crystal & space group & system & theory & result \\
\hline
Mo₃Te₄ & R3̄ & hafnium replacing molybdenum, 1 in 12 & PET-OMAD-S+D3(BJ) (machine-learned potential) & substitution energy E_sub -0.52 eV \\
BaNi3P2 & C2/m & (100) surface, 6.6 Å film & PBEsol & DOS near E_F (about ±0.2 eV) 0.619 states/eV per atom \\